First-principles data

LAK ΔSCF on r2SCAN geometries gives a Ga atom (neighbours O at 1.83, 1.88 and 1.91 Å; H at 1.52 Å; nearest metal Ga at 3.09 Å; 1.52 Å from the defect) at interstitial H (charge -1; as H on metal; nearest metals Ga at 1.5 Å, Ga at 2.8 Å, Ga at 3.0 Å, Ga at 3.3 Å and In at 3.4 Å) in amorphous In-Ga oxide (In:Ga = 1:2) (remark: not checked against measurements; a learned potential made the glass; usually not the lowest form at this charge; without the cell's charged background, about 0.2 eV higher per unit of positive charge) a ΔEB(Ga 2p) with respect to the pristine-film Ga average of -0.39 eV.